Calculated properties

1. Ni₂InSb (nickel indium antimonide) (Pmn2₁, orthorhombic): PBEsol density of states within about 0.4 eV of the Fermi level 0.398 states/eV per atom
2. A15 Nb₃Ge (Pm-3n, cubic): PBEsol (remark: doubtful) density of states within about 0.4 eV of the Fermi level 1.032 states/eV per atom
3. TiPd2NiSi4 (Pm): rSCAN (remark: doubtful: it includes the strain energy of another functional's geometry) formation energy -0.40 eV/atom
4. chalcopyrite AgAlS₂: PBEsol lattice constant a 5.627 Å, lattice constant c 10.45 Å, density 3.995 g/cm³, mean distance to the nearest neighbour 2.324 Å, mean distance from S to its 4 nearest neighbours 2.386 Å; vs measured: a = 5.707, c = 10.28 Å (chalcopyrite, 298 K), density 3.94 g/cm³ (chalcopyrite)